compound; symmetry; system; theory; remark; result
Ba2BiTaO6; R-3, rhombohedral; -; DFT-HSE06; doubtful: the cell's symmetry or starting geometry may have kept it from a lower structure; "shortest Ba–X distance (X in the first shell) 2.714 Å; maximum first-shell bond length around barium 2.714 Å"
C4H5NO4Se; P-1, triclinic; +0.8% strain applied along the [010] axis; DFT (LDA); -; theoretical lowest direct band-gap energy E_dir 2.514 eV
chalcopyrite CdSnAs2; -; -1.5% (001) biaxial strain; DFT-r2SCAN; -; volume per atom 28.0 Å³ per atom
ScPd6Sb; P4/mmm, tetragonal; -1.2% (100) biaxial strain; DFT-r2SCAN; -; "lattice constant c 3.979 Å; mass density 10.60 g/cm³; avg. NN distance r_NN 2.768 Å; shortest Sb–X distance (X in the first shell) 2.782 Å; maximum first-shell bond length around antimony 2.848 Å; strain perpendicular to the (100) plane 1.148 %"
MnFe6; C2/m, monoclinic; -; PBEsol+DMFT; not the ground state; "largest lasting magnetic moment of any d shell in the paramagnetic regime 0.657 μ_B; maximum instantaneous local moment of a d shell 2.139 μ_B; mass enhancement m*/m 1.874"
EuCuTeF; P4/nmm, tetragonal; -; DFT-HSE06; -; volume per atom 20.8 Å³ per atom
UAu2; Cmmm, orthorhombic; +3% equibiaxial strain in (001), other strain components zero; r2SCAN-L; -; theoretical band gap 0.00 eV
In2GaBAs4; I-42m, tetragonal; -; HISS+SOC; -; theoretical lowest direct band-gap energy E_dir 0.838 eV
Ru2Ir3Co; Amm2, orthorhombic; +1% strain applied along the [100] axis; DFT (LDA); -; net magnetic moment μ 0.10 Bohr magnetons per atom
Ir5CoAl4; P4/mmm, tetragonal; +0.5% (001) biaxial strain; DFT-PBEsol; -; "elastic strain energy 0.587 meV per atom; direction-averaged in-plane stress σ_ip (positive for tension) 1.600 GPa"
C7H5Br2NO2; P-1, triclinic; +2% strain applied along the [010] axis; rVV10; doubtful; m_e* 6.14 m₀
Sc6In2CN; P4/mmm, tetragonal; -; DFT-PBEsol; -; bulk modulus B 110 GPa
antifluorite Mg2C; -; -0.75% (001) biaxial strain; DD-r2SCANH; -; theoretical lowest direct band-gap energy E_dir 2.680 eV
Cs2AgCoCl6; P-3m1, trigonal; -; DFT-r2SCAN; -; "G_H 5.63 GPa; isotropic Young's modulus in the Voigt–Reuss–Hill (VRH) scheme 14.42 GPa; elastic modulus C11 27.37 GPa; elastic modulus C12 7.66 GPa; elastic modulus C13 -0.08 GPa"
C4H9NO4Se; Pc, monoclinic; under 4 GPa; rVV10; -; volume per atom 8.4 Å³ per atom
ScBiO4; Cmmm, orthorhombic; -; DFT (LDA); -; volume per atom 12.5 Å³ per atom